{"formula": "La2PtPd2", "sg": "Immm", "case": "(001) surface, 12.1 Å film", "xc": "DFT-r2SCAN", "⟨d_NN⟩ [Å]": 2.870, "film thickness t from the outermost nuclear positions [Å]": 11.19, "minimum distance between any two atoms [Å]": 2.744}
{"formula": "Co6V7(10-11) slab", "sg": "R-3m, No. 166", "case": "8.0 Å film", "xc": "DFT (LDA)", "remark": "doubtful: it includes the strain energy of another functional's geometry", "E_surf [J/m^2]": 3.49}
{"formula": "AuKTe2(100) slab", "sg": "P4/mbm, No. 127", "case": "16.1 Å film", "xc": "DFT-r2SCAN", "IP [eV]": 5.29}
{"formula": "InAl3B4As8", "sg": "Cm", "case": "Sb substituting for As (site 6 of 8), 1 in 24", "xc": "DFT-HSE06", "DOS within ~0.4 eV of E_F [states/eV per atom]": 0.031}
{"formula": "PtTa2", "sg": "I4/mmm, No. 139", "xc": "OFR2", "remark": "doubtful: it includes the strain energy of another functional's geometry", "formation energy per atom [eV per atom]": -0.43}
{"formula": "Ca2O4Zr(010) slab", "sg": "Pbam, No. 55", "case": "19.6 Å film", "xc": "DFT-HSE06", "⟨d_NN⟩ [Å]": 2.149, "film thickness t from the outermost nuclear positions [Å]": 18.36, "minimum distance between any two atoms [Å]": 2.035}
{"formula": "A15 IrMo3", "case": "Bi at the Mo position, 1 in 24", "xc": "DFT-HSE06", "remark": "doubtful: it includes the strain energy of another functional's geometry", "energy of substitution [eV]": 2.11}
{"formula": "Y2IrPdC", "sg": "P4/mmm", "case": "neutral Pd vacancy, 40-atom cell, from the pure elements", "xc": "DFT-PBEsol", "defect formation enthalpy ΔH_f [eV]": 1.48}
{"formula": "LiO6Pb2Tl", "sg": "R3, No. 146", "case": "In at the Pb position (site 2 of 2), 1 in 8", "xc": "r2SCAN+rVV10", "total spin moment per cell [μB]": 1, "largest local spin magnetic moment μ_spin [μB]": 0.166}
{"formula": "La2Pd5Si2", "sg": "P4/mmm, No. 123", "case": "neutral Pd-on-La antisite (12-fold site), 36-atom cell, from the pure elements", "xc": "r2SCAN+SOC", "remark": "doubtful: it includes the strain energy of another functional's geometry", "defect formation enthalpy ΔH_f [eV]": 2.61}
{"formula": "La4SnSe3", "sg": "I4/mmm", "case": "(100) surface, 12.3 Å film", "xc": "DFT-r2SCAN", "DOS within ~0.2 eV of E_F [states/eV per atom]": 0.380}
{"formula": "β-cobalt pyrophosphate", "xc": "LDA+U", "largest local spin magnetic moment μ_spin [μB]": 2.659}
{"formula": "chalcopyrite zinc germanium arsenide", "sg": "I-42d, No. 122", "case": "Se at the Ge position, 1 in 8", "xc": "DFT-r2SCAN", "energy of substitution [eV]": 2.01}
{"formula": "LiPdScSn(110) slab", "sg": "F-43m, No. 216", "case": "4.6 Å film", "xc": "DFT-r2SCAN", "IP [eV]": 2.93}
{"formula": "LaLu3Al4O12", "sg": "Im-3m", "xc": "r2SCAN+rVV10", "remark": "doubtful: it includes the strain energy of another functional's geometry", "ΔH_mix relative to LaAlO3 (Pm-3m) and LuAlO3 (Pm-3m) [meV/atom]": 5.721}
{"formula": "P2ScZr", "sg": "R-3m, No. 166", "case": "Hf at the Zr position, 1 in 7", "xc": "PET-OMat-S (machine-learned potential)", "energy of substitution [eV]": 0.17}
{"formula": "AuNaTe", "sg": "P6_3/mmc, No. 194", "xc": "rSCAN", "computed occupied-unoccupied gap [eV]": 0.000}
{"formula": "Hf2Pt2InBi", "sg": "I-42d", "case": "neutral Hf vacancy, 24-atom cell, from the pure elements", "xc": "DFT-HSE06", "remark": "doubtful: it includes the strain energy of another functional's geometry", "defect formation enthalpy ΔH_f [eV]": 4.07}
{"formula": "STeW(001) slab", "sg": "F-43m, No. 216", "case": "5.1 Å film", "xc": "DFT-r2SCAN", "computed bandgap energy [eV]": 0.00}
{"formula": "Ge4Sn", "sg": "C2/m, No. 12", "case": "In at the Sn position, 1 in 6", "xc": "HISS", "DOS within ~0.4 eV of E_F [states/eV per atom]": 0.061}
{"formula": "Ni3AuInBi", "sg": "P3m1", "case": "(11-20) surface, 4.4 Å film", "xc": "AM05", "work function [eV]": 4.14}
{"formula": "AuCoSn4", "sg": "R-3m, No. 166", "xc": "N12", "remark": "doubtful: it includes the strain energy of another functional's geometry", "formation energy per atom [eV per atom]": -0.18}
{"formula": "BiF6Mo", "sg": "R-3, No. 148", "xc": "DFT-r2SCAN", "average volume per atom [A^3/atom]": 16.2}
{"formula": "Sr2FeAlO6", "sg": "P4/mmm", "case": "neutral O vacancy (next to 1 Al and 1 Fe), 40-atom cell", "xc": "DFT-HSE06", "DOS within ~0.4 eV of E_F [states/eV per atom]": 0.090, "spin polarization around the Fermi energy [%]": 20.36, "largest local spin magnetic moment μ_spin [μB]": 3.293}